First-principles data

Within HSE06, the neutral Si vacancy (V$_{\mathrm{Si}}$) (next to 2 Ge and 2 Si) in ordered Si$_{0.5}$Ge$_{0.375}$Sn$_{0.125}$ (Cmm2) (relative to the pure elements, supercell of 32 atoms) (remark: doubtful: it includes the strain energy of another functional's geometry) is found to have a formation energy E$_f$ of 3.03 eV.

Within PBEsol, a neutral tungsten-on-hafnium antisite defect (WHf) in Hf2WIrO8 (hafnium tungsten iridium oxide) (Cmmm) (supercell size: 24 atoms, reference: pure elements) is found to have a formation energy E$_f$ of 5.12 eV.

Within SCAN, a neutral Pt vacancy (site 1 of 2) in HfTiPt2Se8 (P2/m) (24-atom cell, from the pure elements) (remark: doubtful: it includes the strain energy of another functional's geometry) is found to have a formation energy E$_f$ of 3.91 eV.

Within PBEsol, a neutral La-on-Ru antisite (7-fold site) in La8Ru3Pt2 (P-1) (26-atom cell, from the pure elements) is found to have a formation energy E$_f$ of 0.27 eV.

Within rVV10, a neutral Mg-on-Zn antisite (Mg$_{\mathrm{Zn}}$) in ordered Mg$_{0.875}$Zn$_{0.125}$ (P$\bar{6}$m2) (48-atom cell, Zn-rich growth conditions) (remark: doubtful: it includes the strain energy of another functional's geometry) is found to have a formation energy E$_f$ of 0.16 eV.

Within r2SCAN, the neutral Sb vacancy (V$_{\mathrm{Sb}}$) (next to 2 Ga and 2 In) in ordered In$_{0.2}$Ga$_{0.6}$Al$_{0.2}$Sb (P1) (relative to the pure elements, supercell of 30 atoms) (remark: doubtful: it includes the strain energy of another functional's geometry) is found to have a formation energy E$_f$ of 2.54 eV.

The neutral Se vacancy (V$_{\mathrm{Se}}$) (next to 3 Hf) in a sheet of TaHf$_2$Se$_6$ (relative to the pure elements, supercell of 27 atoms) was studied in PET-MAD-S 1.6 (machine-learned potential), where its formation energy E$_f$ equals 3.18 eV.

Within PBEsol, a neutral O interstitial (O$_{\mathrm{i}}$) in TaScBa$_2$O$_6$ (P4/mmm) (relative to the pure elements, supercell of 40 atoms) is found to have a formation energy E$_f$ of 0.66 eV.

A neutral Ga vacancy in GaNbO4 (I41md) (36-atom cell, from the pure elements) was studied in PBEsol, where its formation energy E$_f$ equals 8.88 eV.

Within HSE06, the neutral Al vacancy (V$_{\mathrm{Al}}$) in Al$_2$RuHf$_6$ (P$\bar{6}$2m) (relative to the pure elements, supercell of 27 atoms) (remark: doubtful: it includes the strain energy of another functional's geometry) is found to have a formation energy E$_f$ of 3.31 eV.

The neutral Sn vacancy (V$_{\mathrm{Sn}}$) (site 2 of 3) in Sn$_4$Ni$_3$PdSr$_2$ (P$\bar{4}$m2) (relative to the pure elements, supercell of 30 atoms) was studied in r2SCAN+rVV10 (remark: doubtful: it includes the strain energy of another functional's geometry), where its formation energy E$_f$ equals 2.41 eV.

Within r2SCAN, a neutral N-on-C antisite (N$_{\mathrm{C}}$) in Zr$_4$Mg$_2$CN (P$\bar{3}$m1) (relative to the pure elements, supercell of 32 atoms) is found to have a formation energy E$_f$ of -1.89 eV.

A neutral Ni-on-Au antisite (Ni$_{\mathrm{Au}}$) in AuNi$_4$Sc (F$\bar{4}$3m) (relative to the pure elements, supercell of 24 atoms) was studied in r2SCAN+rVV10, where its formation energy E$_f$ equals 0.88 eV.

The neutral W vacancy (V$_{\mathrm{W}}$) (site 1 of 4) in ordered WS$_{0.5}$Se$_{1.5}$ (P3m1) (relative to the pure elements, supercell of 48 atoms) was studied in r2SCAN+rVV10, where its formation energy E$_f$ equals 5.04 eV.

Within SCAN, the neutral Zr vacancy (V$_{\mathrm{Zr}}$) in Zn$_4$FeZr (F$\bar{4}$3m) (relative to the pure elements, supercell of 24 atoms) (remark: doubtful: it includes the strain energy of another functional's geometry) is found to have a formation energy E$_f$ of 0.96 eV.

The neutral Ga vacancy (V$_{\mathrm{Ga}}$) (next to 1 Ga, 2 S and 1 Se) in ordered In$_{0.5}$Ga$_{0.5}$S$_{0.25}$Se$_{0.75}$ (Pm) (relative to the pure elements, supercell of 32 atoms) was studied in HSE06+D3(BJ) (remark: doubtful: it includes the strain energy of another functional's geometry), where its formation energy E$_f$ equals 3.26 eV.